1. InBiSb2 (space group #115): PBEsol (remark: without LO-TO splitting) highest Γ-point phonon frequency 156 cm⁻¹
2. Hg5Zn3S7Se (space group #156): Stillinger-Weber (force field) (remark: without LO-TO splitting) highest Γ-point phonon frequency 445 cm⁻¹
3. Li2ScAlO4 (space group #164): r2SCAN (remark: without LO-TO splitting) highest Γ-point phonon frequency 954 cm⁻¹
4. MgCdNF (space group #156): PET-OMat-S (machine-learned potential) (remark: without LO-TO splitting) highest Γ-point phonon frequency 549 cm⁻¹